Calculated properties

crystal  space group  case  theory  remark  result
gaseous LaCl3(SMe2)  -  name: trichloro(dimethyl sulfide)lanthanum  G0W0@ωB97X-D3(BJ)//ωB97X-D3(BJ)  not checked against measurements  E_B of occupied level 13 (numbered from the HOMO, degenerate levels grouped) 23.4 eV; E_B of occupied level 14 (numbered from the HOMO, degenerate levels grouped) 24.0 eV; E_B of occupied level 15 (numbered from the HOMO, degenerate levels grouped) 26.0 eV; E_B of occupied level 16 (numbered from the HOMO, degenerate levels grouped) 26.8 eV
gaseous SiF(NHMe)  -  name: fluoro(methylamido)silicon  binary-encounter-Bethe (BEB) theory on G0W0 levels//ωB97X-D3(BJ)  this method missed its lab check  peak total electron-impact ionisation cross-section 9.64 Å²
clean Mo(110)  -  C atom (bonded to O and 3 C; C-O 1.44 Å, C-C 1.53 Å; one of 3 alike) of intact adsorbed Hf(OtBu)4, θ = 0.65 nm⁻²  r2SCAN ΔSCF on r2SCAN+rVV10 geometries  its lab check passed, but had no case like this  C 1s binding energy (referenced to the Fermi level, calibrated to one measured line) 286.85 eV
NH2/NH-terminated β-Si3N4(10-10) (4.5 NH2 nm⁻², 4.5 NH nm⁻²)  -  band of the free N-H stretch of hydrogen-bonded NH2 bonded to Hf and Si (one mode per cell) at the reacting site after the step N-H* + Hf(NMe2)4 → N-Hf(NMe2)3* + HNMe2, A_cell = 1.3 nm²  r2SCAN+rVV10  not checked against measurements; the product may have lower forms  infrared intensity per cell for polarization perpendicular to the surface 0.7 km/mol
clean W(100) surface after uptake of 5.0 F atoms/nm²  -  A = 0.80 nm² per surface cell  r2SCAN+rVV10  r2SCAN+rVV10's magnetism here may be an artefact  Q_Bader (mean) of added F bound to 1 W -0.65 e; average F–W bond length of added F bonded to 1 W 1.872 angstrom
amorphous mixed oxide of indium, gallium and zinc in the atomic proportions 1:4:1  -  O atom (bonded to 1 In and 2 Ga at 1.83 to 2.18 Å), quenched structure 6, no defects  r2SCAN with semicore states  such values missed their lab check; a learned potential made the glass  ¹⁷O quadrupole coupling C_Q (eQV_zz/h) -4.84 MHz
Si(111):Br (1 Br per top Si)  -  etch step (*Si)3SiBr + H2O(g) → (*Si)2SiBr(OH) + *SiH (H2O breaking the Si-Si back bond), 1.15 nm² slab model  transition-state theory on HSE06-D3(BJ)//r2SCAN+rVV10 with a CCSD(T) cluster correction  r2SCAN+rVV10 missed its lab check on barriers; a higher saddle may lie on the way  log10 of the rate constant in s⁻¹ for reaction from the adsorbed state at 25 °C -40.1
clean Pt(111)  -  ordered monolayer of the carboxylic acid C12H24O3 (R-COOH → RCOO* + ½ H2, R = 11-hydroxyundecyl), 5 molecules/nm², 1 per cell  rev-vdW-DF2  -  tail gauche bond count 0 per cell; average number of bonds to the surface 2 per molecule; average distance from the adsorbate's O to the surface Pt atoms it is bonded to 2.12 angstrom
monoclinic HfO2  P2_1/c  N–Cu defect pair (N_{O}–Cu_{i}), charge +1, spin 1/2, on the O site with 3 Hf at a mean 2.08 Å, about C1 symmetry, nucleus: Hf with 6 O at 2.03 to 2.31 Å and 1 N at 2.09 Å, 3.19 Å from the atom with the most spin  DD-PBE0 on HSE06 geometries  hardly checked against measurements for such a metal; the isotropic part lacks core polarization  A_iso(¹⁷⁷Hf) -5.28 MHz; axial part (A∥ − A_iso)/2 of the ¹⁷⁷Hf hyperfine tensor 0.32 MHz
reaction Ni(Cp)* + H* → Ni* + CpH* on Ni/Si-terminated NiSi(010) (axes b < a < c)  -  -  harmonic transition-state theory on rev-vdW-DF2  this method missed its lab check on barriers; the surface itself rearranges; the saddle is only one stage's, and another may be higher; DFT didn't follow the whole path  log10 of the forward rate constant in s⁻¹ at 200 °C, per site at unit coverages 3.7; log10 of the forward rate constant in s⁻¹ at 300 °C, per site at unit coverages 5.3; log10 of the forward rate constant in s⁻¹ at 400 °C, per site at unit coverages 6.4; log10 of the reverse rate constant in s⁻¹ at 300 °C, per site at unit coverages 4.3
cubic Nb  Im-3m  C–vacancy defect pair (C_{i}–Va_{Nb})  r2SCAN + defect scattering theory  -  dρ_0/dc (c → 0) 8.17 μΩ cm per at.%
bare Ir(111)  -  surface Ir atom (bonded to H and 9 Ir, and to Si of the adsorbate; 0.2 Å above the adsorbate-free surface's top heavy atom) beside reacted SiH2(NHtBu)2 (split into C8H20N2Si (on Ir) and 2 × H (on Ir)), coverage 0.63 per nm²  RPBE ΔSCF on r2SCAN+rVV10 geometries  its lab check passed, but had no case like this; other products may be lower  Ir 4f7/2 binding energy (referenced to the Fermi level, calibrated to one measured line) 60.59 eV; Ir 4f7/2 binding energy shift relative to the substrate peak -0.22 eV